According to rev-vdW-DF2, Ba on the Cs site (Ba_Cs) in GaAgKCsF6 [F-43m] (1 out of 4) (remark: doubtful: it includes the strain energy of another functional's geometry) has a substitution energy of -1.4 eV.

At the MACE-MPA-0 (machine-learned potential) level, a (100)-oriented surface of LiZrSiAs [P4/nmm] (5.4 Å thick film) shows a surface energy of 1.5 J/m².

According to PBEsol+D3(BJ), a sheet of ordered Cd0.5Zn0.5Cl2 [C2/m] (1 ML) has an ionization potential of 7.9 eV.

According to DFT (LDA), a (0001)-oriented surface of rhombohedral YOF (18.8 Å thick film) has an electron affinity of 2.1 eV.